Computed values

Q: What does r2SCAN on HSE06 geometries give for the Mg(Zn)–V(Zn) complex in wurtzite OZn (charge -1, spin 1/2, about Cs symmetry, nucleus: Zn with 4 O at 1.96 to 1.98 Å, 3.55 Å from the atom with the most spin)?
A: The zinc-67 nuclear quadrupole coupling constant (NQCC) is -1.11 MHz and the net spin within the atom's Voronoi cell is 0.001 electrons.